Calculated properties

Calculations on monoclinic Ta3Nb4Mo2 (C2/m, No. 12) with r2SCAN yield a mean Bader basin volume (Ta) of 17.6 Å³, a mean Bader basin volume (Nb) of 16.9 Å³ and a mean Bader basin volume (Mo) of 18.1 Å³.